Computed values

formula; case; theory; remark; result
bare W(110); "HfCl4 adsorbed on a full inhibitor layer of diethyl disulfide (bound by Et2S2 → 2 C2H5S*; 2.7 per nm²), 1.48 nm² cell"; transition-state theory on r²SCAN+rVV10; "not checked against measurements; with estimated vibrations"; log10[k_des,mol (s⁻¹)] at 150 °C 12.4
model SiOCH: methylated a-SiO2, 2.8 Si-CH3 nm⁻², 1.4 OH nm⁻²; "H2 adsorbed on a full inhibitor layer of butyl(dimethylamino)dimethylsilane (bound by SiMe2(nBu)(NMe2) + H* → SiC6H15* + C2H7N; 0.7 per nm²), slab cell with a surface area of 1.45 nm²"; transition-state theory on optB88-vdW//r²SCAN+rVV10; "r2SCAN+rVV10 missed its lab check on layers' densities and losses; one patch of a glass that a learned potential made; the slab may have a lower form"; "log10[k_des,mol (s⁻¹)] at 150 °C 11.0; log10[k_des,mol (s⁻¹)] at 250 °C 10.9; log10[k_des,mol (s⁻¹)] at 350 °C 10.9; log10[k_des,mol (s⁻¹)] at 450 °C 10.8"
clean copper (111) surface; H2 adsorbed, slab cell with a surface area of 0.88 nm²; transition-state theory on rev-vdW-DF2//r²SCAN+rVV10; this method missed its lab check on desorption; "log10[k_des,mol (s⁻¹)] at 150 °C 12.0; log10[k_des,mol (s⁻¹)] at 250 °C 11.9; log10[k_des,mol (s⁻¹)] at 350 °C 11.8; log10[k_des,mol (s⁻¹)] at 450 °C 11.7"
amorphous HfO2 with 6.7×10¹⁴ OH/cm²; "dichlorobis(cyclopentadienyl)hafnium adsorbed on a full inhibitor layer of acetylacetone (enol) (bound by Hacac + OH* → C5H7O2* + H2O; 3.3 per nm²), less one molecule per cell,, slab cell with a surface area of 1.19 nm²"; transition-state theory on rev-vdW-DF2//r²SCAN+rVV10; "not checked against measurements; one patch of a glass that a learned potential made; with estimated vibrations"; log10[k_des,mol (s⁻¹)] at 150 °C 12.0
clean TiN(100) surface; "bis(tert-butylimido)bis(dimethylamido)molybdenum adsorbed on a full inhibitor layer of aniline (bound by aniline → C6H6N* + ½ H2; 4.5 per nm²), slab cell with a surface area of 1.78 nm²"; transition-state theory on r²SCAN+rVV10; "not checked against measurements; its electronic state is in doubt; with estimated vibrations"; log10[k_des,mol (s⁻¹)] at 150 °C 12.5
clean ruthenium (0001) surface; "tetrakis(dimethylamido)hafnium adsorbed on a full inhibitor layer of butanoic acid (bound by nPrCOOH → C4H7O2* + ½ H2; 6.3 per nm²), slab cell with a surface area of 1.57 nm²"; transition-state theory on optB88-vdW//r²SCAN+rVV10; "not checked against measurements; with estimated vibrations"; "log10[k_des,mol (s⁻¹)] at 150 °C 11.4; log10[k_des,mol (s⁻¹)] at 250 °C 12.9"
amorphous Al2O3 with 7.2×10¹⁴ OH/cm²; "HfCl4 adsorbed on a full inhibitor layer of aniline (bound by aniline + OH* → C6H6N* + H2O; 4.5 per nm²), slab cell with a surface area of 1.11 nm²"; transition-state theory on optB88-vdW//r²SCAN+rVV10; "not checked against measurements; one patch of a glass that a learned potential made; the slab has a lower form; with estimated vibrations"; log10[k_des,mol (s⁻¹)] at 150 °C 12.4
bare Mo(110); "Mo(CO)6 adsorbed on a full inhibitor layer of trimethylamine (bound by NMe3 → C3H8N* + ½ H2; 3.3 per nm²), less one molecule per cell,, 1.54 nm² cell"; transition-state theory on rev-vdW-DF2//r²SCAN+rVV10; "not checked against measurements; with estimated vibrations"; log10[k_des,mol (s⁻¹)] at 150 °C 12.8
amorphous Si3N4 with 4.3 NH2 and 4.3 NH per nm²; "tricarbonyl(trimethylenemethane)ruthenium adsorbed on a full inhibitor layer of trichloro(propyl)silane (bound by Si(nPr)Cl3 + H* → SiC3H7Cl2* + HCl; 2.6 per nm²), less one molecule per cell,, 1.16 nm² cell"; transition-state theory on HSE06-D3(BJ)//r²SCAN+rVV10; "not checked against measurements; one patch of a glass that a learned potential made; the slab has a lower form; with estimated vibrations"; log10[k_des,mol (s⁻¹)] at 150 °C 12.5
hydroxylated monoclinic ZrO2(-111), with 4.5 bridging OH per nm²; "tricarbonyl(trimethylenemethane)ruthenium adsorbed on a full inhibitor layer of acetylacetone (enol) (bound by Hacac + OH* → C5H7O2* + H2O; 3.0 per nm²), 1.33 nm² cell"; transition-state theory on ωB97M-V//r²SCAN+rVV10; "not checked against measurements; with estimated vibrations"; log10[k_des,mol (s⁻¹)] at 150 °C 12.7
Si(110) slab with one H adsorbed on each Si atom of the top layer; Si2H6 adsorbed, slab cell with a surface area of 1.25 nm²; transition-state theory on optB88-vdW//r²SCAN+rVV10; not checked against measurements; "log10[k_des,mol (s⁻¹)] at 150 °C 12.0; log10[k_des,mol (s⁻¹)] at 250 °C 12.6; log10[k_des,mol (s⁻¹)] at 350 °C 12.9; log10[k_des,mol (s⁻¹)] at 450 °C 13.1"
bare NiAl(110); "tetrakis(dimethylamido)hafnium adsorbed on a full inhibitor layer of aniline (bound by aniline → C6H6N* + ½ H2; 4.3 per nm²), less one molecule per cell,, 0.92 nm² cell"; transition-state theory on rev-vdW-DF2//r²SCAN+rVV10; "not checked against measurements; crowded by its periodic images; with estimated vibrations"; log10[k_des,mol (s⁻¹)] at 150 °C 11.8